## Pd12CuIn3 in P4/mmm
r2SCAN results
real permittivity ε′ at 633 nm: -8.4
dielectric loss factor ε″ at 633 nm wavelength: 20

## La2Au3Al4Si2 in Cmmm
r2SCAN results
real permittivity ε′ at 633 nm: -0.11
dielectric loss factor ε″ at 633 nm wavelength: 14